When SnAl$_2$ZnP$_4$ (space group I$\bar{4}$2m, No. 121) (fixed ZnAl$_2$SnAs$_4$ cell) is calculated with r2SCAN, the lowest optical phonon at the zone centre (negative if imaginary) is 101.3 cm⁻¹. When Zr2Co (space group I4/mmm) (on the lattice of Ti2Co) is calculated with PET-OMat-S (machine-learned potential), the lowest optical phonon at the zone centre (negative if imaginary) is 190.9 cm⁻¹. When Ga$_2$PN (space group P4/mmm, No. 123) (biaxial ε$_∥$ = -2.4%, (001) plane) is calculated with PET-OMAD-S (machine-learned potential), the lowest optical phonon at the zone centre (negative if imaginary) is -250.2 cm⁻¹. When Sn7GeAs8Se8 (space group P2) (at 3 GPa) is calculated with PET-OMat-S+D3(BJ) (machine-learned potential), the lowest optical phonon at the zone centre (negative if imaginary) is 22.61 cm⁻¹. We ran PET-MAD-S 1.6 (machine-learned potential) on Mg$_4$Cd$_3$S$_6$Se (space group R3m, No. 160) and found that its lowest optical phonon at the zone centre (negative if imaginary) is 26.19 cm⁻¹. When NiCaF$_6$ (space group R$\bar{3}$, No. 148) (+4.5% axial strain along [1$\bar{1}$00] at fixed cross-section) is calculated with PBEsol, the lowest optical phonon at the zone centre (negative if imaginary) is 94.71 cm⁻¹, the mean electronic relative permittivity is 2.849 and the long-wavelength refractive index (mean over directions) is 1.688. When K$_2$GeH$_6$ (space group Fm$\bar{3}$m, No. 225) is calculated with LDA, the lowest optical phonon at the zone centre (negative if imaginary) is 142.8 cm⁻¹. When TiAs (space group P-6m2) (-1% biaxial strain in the (0001) plane) is calculated with r2SCAN, the lowest optical phonon at the zone centre (negative if imaginary) is 258.1 cm⁻¹. We ran PBEsol on Ga$_7$P$_2$As$_4$Sb (space group R3m, No. 160) and found that its lowest optical phonon at the zone centre (negative if imaginary) is 31.95 cm⁻¹, its mean lattice thermal conductivity at 300 K is 19.05 W/(m K), its lattice thermal conductivity across the c axis at 300 K is 21.77 W/(m K), its lattice thermal conductivity along the c axis at 300 K is 13.62 W/(m K) and its mean lattice thermal conductivity at 300 K with a single isotope of each element is 19.43 W/(m K). When Bi$_3$Zn$_4$Ba$_2$P (space group C222, No. 21) (biaxial ε$_∥$ = -1.5%, (001) plane) is calculated with r2SCAN, the lowest optical phonon at the zone centre (negative if imaginary) is 45.38 cm⁻¹. We ran r2SCAN on Au$_5$Nb (space group Cmmm, No. 65) (-2.4% [001] uniaxial strain) and found that its lowest optical phonon at the zone centre (negative if imaginary) is 50.25 cm⁻¹. When MoTiSe$_2$Te$_2$ (space group P$\bar{6}$m2, No. 187) is calculated with rVV10, the lowest optical phonon at the zone centre (negative if imaginary) is 20.17 cm⁻¹. When Ca4AuZn (space group P4/mmm) is calculated with PET-OMat-S (machine-learned potential), the lowest optical phonon at the zone centre (negative if imaginary) is 41.43 cm⁻¹. When Co$_2$RuScC (space group P4/mmm, No. 123) (biaxial ε$_∥$ = -2%, (001) plane) is calculated with HSE06 (remark: doubtful), the lowest optical phonon at the zone centre (negative if imaginary) is 149.1 cm⁻¹. We ran PBEsol on SnAuAs (space group R3m, No. 160) and found that its lowest optical phonon at the zone centre (negative if imaginary) is 52.85 cm⁻¹. We ran r2SCAN+D3(BJ) on barium pyrophosphate (space group C2/m, No. 12) (fixed Sr$_2$P$_2$O$_7$ cell) and found that its lowest optical phonon at the zone centre (negative if imaginary) is -108.1 cm⁻¹, its mean electronic relative permittivity is 2.873 and its long-wavelength refractive index (mean over directions) is 1.695. We ran GAM on CrAl4 (space group Im-3m) and found that its lowest optical phonon at the zone centre (negative if imaginary) is -126.8 cm⁻¹. When SnCdPb$_2$Te$_4$ (space group R3m, No. 160) is calculated with LDA, the lowest optical phonon at the zone centre (negative if imaginary) is 43.97 cm⁻¹. We ran PBEsol on B19 TiPt (space group Pmma) (+2.25% shear strain between [100] and [010]) and found that its lowest optical phonon at the zone centre (negative if imaginary) is 71.09 cm⁻¹. When AlMoW$_2$ (space group P4$_2$/mmc, No. 131) is calculated with EAM (force field), the lowest optical phonon at the zone centre (negative if imaginary) is 123.1 cm⁻¹. When chalcopyrite zinc silicon arsenide (at p = 2 GPa) is calculated with r2SCAN, the lowest optical phonon at the zone centre (negative if imaginary) is 79.12 cm⁻¹. We ran r2SCAN on Co$_2$VNbSb$_2$ (space group P$\bar{4}$m2, No. 115) and found that its lowest optical phonon at the zone centre (negative if imaginary) is 63.45 cm⁻¹. We ran HSE06 on InBiBa$_2$S$_5$ (space group Cmc2$_1$, No. 36) and found that its lowest optical phonon at the zone centre (negative if imaginary) is 28.95 cm⁻¹. When YSeI (space group Pmmn, No. 59) (biaxial ε$_∥$ = -3%, (001) plane) is calculated with LDA, the lowest optical phonon at the zone centre (negative if imaginary) is 36.45 cm⁻¹.